First-principles data

| crystal | symmetry | case | theory | result |
|---|---|---|---|---|
| Sc2In2Y3N7 | R3m, no. 160 | - | DFT (PBEsol) | lowest optical phonon frequency at Γ (imaginary shown as negative) 59.36 cm-1 |
| Fe5NiGa2 | I4/mmm, no. 139 | - | CHGNet 0.3.0 (machine-learned potential) | lowest optical phonon frequency at Γ (imaginary shown as negative) -79.29 cm-1 |
| MgZn3Si4As8 | P1, no. 1 | - | HSE06 hybrid DFT | lowest optical phonon frequency at Γ (imaginary shown as negative) 62.98 cm-1 |
| CaMgHf2O6 | Imm2, no. 44 | - | MACE-MPA-0 (machine-learned potential) | lowest optical phonon frequency at Γ (imaginary shown as negative) 66.52 cm-1 |
| ordered ZnS0.4Se0.6 | R-3m, no. 166 | - | r2SCAN meta-GGA | lowest optical phonon frequency at Γ (imaginary shown as negative) -96.27 cm-1 |
| BaZrPb2O6 | P4mm | - | PBEsol0 | lowest optical phonon frequency at Γ (imaginary shown as negative) -102.5 cm-1 |
| Pt3Au2Cu | P-3m1, no. 164 | - | EAM (force field) | lowest optical phonon frequency at Γ (imaginary shown as negative) 30.37 cm-1 |
| Ca4Ru | Pm-3m, no. 221 | - | PET-OMat-S (machine-learned potential) | lowest optical phonon frequency at Γ (imaginary shown as negative) 29.01 cm-1 |
| Ta2Co | I4/mcm, no. 140 | +2% equibiaxial strain in (110), other strain components zero | DFT (PBEsol) | lowest optical phonon frequency at Γ (imaginary shown as negative) 90.38 cm-1 |
| Hg3Mg2Se5 | R3m | - | r2SCAN meta-GGA | lowest optical phonon frequency at Γ (imaginary shown as negative) 17.17 cm-1 |
| HgPbCl6 | R-3 | on the lattice of HgSnCl6 | r2SCAN meta-GGA | lowest optical phonon frequency at Γ (imaginary shown as negative) 40.65 cm-1 |
| CuCNSe | R3m, no. 160 | - | DFT-LDA | lowest optical phonon frequency at Γ (imaginary shown as negative) 122.3 cm-1 |
| Al3NP2 | P-4m2, no. 115 | +3% axial strain in the [001] direction | DFT (PBEsol) | lowest optical phonon frequency at Γ (imaginary shown as negative) 91.51 cm-1; lattice thermal conductivity at 300 K, averaged over x, y and z 26.86 W/m·K; κL (⊥ c, 300 K) 31.38 W/m·K; lattice thermal conductivity κL along c at 300 K 17.84 W/m·K; κl,avg (300 K, no isotope scattering) 26.86 W/m·K |
| L12 AgCu3 | - | - | optB88-vdW | lowest optical phonon frequency at Γ (imaginary shown as negative) 118.0 cm-1 |
| CsRbCd2P2 | P4mm, no. 99 | - | r2SCAN meta-GGA | lowest optical phonon frequency at Γ (imaginary shown as negative) 60.88 cm-1; lattice thermal conductivity at 300 K, averaged over x, y and z 1.959 W/m·K; κL (⊥ c, 300 K) 2.539 W/m·K; lattice thermal conductivity κL along c at 300 K 0.800 W/m·K; κl,avg (300 K, no isotope scattering) 1.976 W/m·K |
| Mn2Ga2Ge | P-3m1, no. 164 | - | r2SCAN meta-GGA | lowest optical phonon frequency at Γ (imaginary shown as negative) 74.34 cm-1 |
| Ge3Si2C | P3m1, no. 156 | +1% (10-10) biaxial strain | SevenNet-0 (machine-learned potential) | lowest optical phonon frequency at Γ (imaginary shown as negative) 70.16 cm-1 |
| SnGe2Sb2Te6 | R3m | at 4 GPa | rVV10 | lowest optical phonon frequency at Γ (imaginary shown as negative) 32.27 cm-1 |
| MgZrPtAg | F-43m, no. 216 | - | SevenNet-0 (machine-learned potential) | lowest optical phonon frequency at Γ (imaginary shown as negative) 56.88 cm-1 |
| C4F12P2 | P-1, no. 2 | pressure: 0.5 GPa | PET-MAD-S 1.6+D3(BJ) (machine-learned potential) | lowest optical phonon frequency at Γ (imaginary shown as negative) 25.47 cm-1 |
| Li3Sb | Fm-3m, no. 225 | strained +1.2% in shear between [110] and [001] | r2SCAN meta-GGA | lowest optical phonon frequency at Γ (imaginary shown as negative) 158.2 cm-1 |
| RhPt2Sn | P4/mmm | - | DFT (PBEsol) | lowest optical phonon frequency at Γ (imaginary shown as negative) 100.8 cm-1 |
| NbPt | P4/mmm | - | DFT (PBEsol) | lowest optical phonon frequency at Γ (imaginary shown as negative) 144.4 cm-1; phonon-limited in-plane resistivity ρab at 300 K 9.379 micro-ohm cm; ρph(300 K) along c 9.589 micro-ohm cm; e-ph coupling constant 0.335; electron MFP at 300 K 9.836 nm |
| rhombohedral S | R-3 | at 2 GPa | rVV10 | lowest optical phonon frequency at Γ (imaginary shown as negative) 117.4 cm-1 |